{"compound": "Sc3Ru2Pt", "space_group": "P-3m1", "system": "neutral Ru-on-Sc antisite (next to 4 Pt and 4 Ru), 36-atom cell, from the pure elements", "method": "r2SCAN meta-GGA", "E_f [eV]": 3.1}
{"compound": "orthorhombic TiMo5PtAl", "space_group": "No. 25", "system": "neutral Ti vacancy, 32-atom cell, from the pure elements", "method": "r2SCAN meta-GGA", "E_f [eV]": 3.4}
{"compound": "rhombohedral Ti3VWC5", "space_group": "No. 160", "system": "neutral C vacancy (site 1 of 5), 40-atom cell, from the pure elements", "method": "GGA-PBEsol", "E_f [eV]": 0.1}
{"compound": "tetragonal Mg2Pt5Cu", "space_group": "No. 139", "system": "neutral Mg vacancy, 32-atom cell, from the pure elements", "method": "HSE06 hybrid DFT", "remark": "doubtful: it includes the strain energy of another functional's geometry", "E_f [eV]": 3.6}
{"compound": "MgLa7", "space_group": "Fm-3m", "system": "neutral La vacancy (next to 10 La and 2 Mg), 32-atom cell, Mg-rich", "method": "WC", "remark": "doubtful: it includes the strain energy of another functional's geometry", "E_f [eV]": 2.0}
{"compound": "tetragonal Pt9AgCu2", "space_group": "No. 123", "system": "neutral Ag antisite on the Pt site (site 4 of 4), 48-atom cell, from the pure elements", "method": "r2SCAN meta-GGA", "E_f [eV]": 0.3}
{"compound": "trigonal MgCdZn6O8", "space_group": "No. 156", "system": "neutral O vacancy (site 3 of 4), 32-atom cell, from the pure elements", "method": "r2SCAN+D3(BJ)", "E_f [eV]": 4.8}
{"compound": "tetragonal AgGaTe2 (silver gallium telluride)", "space_group": "No. 115", "system": "neutral Ag vacancy, 32-atom cell, from the pure elements", "method": "HSE06 hybrid DFT", "remark": "doubtful: it includes the strain energy of another functional's geometry", "E_f [eV]": 0.9}
{"compound": "trigonal Ga3Al3N5As", "space_group": "No. 156", "system": "neutral Al vacancy (site 3 of 3), 48-atom cell, from the pure elements", "method": "HSE06 hybrid DFT", "remark": "doubtful: it includes the strain energy of another functional's geometry", "E_f [eV]": -1.4}
{"compound": "NaFeS2O8", "space_group": "C2/m", "system": "neutral H interstitial, 36-atom cell, from the pure elements", "method": "r2SCAN meta-GGA", "remark": "not the ground state", "E_f [eV]": -0.4}
{"compound": "hexagonal PtAu15", "space_group": "No. 187", "system": "neutral Au vacancy (site 4 of 5), 32-atom cell, Au-rich", "method": "PET-OMAD-S (machine-learned potential)", "E_f [eV]": 0.6}
{"compound": "triclinic Na4TiO4 (sodium orthotitanate)", "space_group": "No. 2", "system": "neutral O vacancy (site 4 of 4), 36-atom cell, from the pure elements", "method": "DFT-LDA", "E_f [eV]": 5.9}
{"compound": "tetragonal LaZn2GaGe", "space_group": "No. 129", "system": "neutral Ga vacancy, 40-atom cell, from the pure elements", "method": "GGA-PBEsol", "E_f [eV]": 1.4}
{"compound": "monoclinic In2GaAlP4", "space_group": "No. 7", "system": "neutral P vacancy (next to 1 Al, 2 Ga and 1 In), 32-atom cell, from the pure elements", "method": "MACE-MPA-0 (machine-learned potential)", "E_f [eV]": 2.5}
{"compound": "cubic HfMo2", "space_group": "No. 227", "system": "neutral H interstitial, 24-atom cell, Hf-rich", "method": "HSE06 hybrid DFT", "remark": "doubtful: it includes the strain energy of another functional's geometry", "E_f [eV]": -0.3}
{"compound": "monoclinic Co3In2O8", "space_group": "No. 12", "system": "neutral In self-interstitial, 26-atom cell, from the pure elements", "method": "HSE06 hybrid DFT", "remark": "doubtful: it includes the strain energy of another functional's geometry", "E_f [eV]": -0.6}